{"formula": "Li2NbBiO6", "sg": "R-3", "case": "(11-20) surface, 5.3 Å film", "xc": "GGA-PBE", "ionization potential (IP) [eV]": 6.74}
{"formula": "In2Ga4AsSb5", "sg": "Pm", "case": "Sn substituting for In (next to 4 Sb), 1 in 4", "xc": "GGA-PBE", "DOS within ~0.4 eV of EF [states/eV per atom]": 0.134}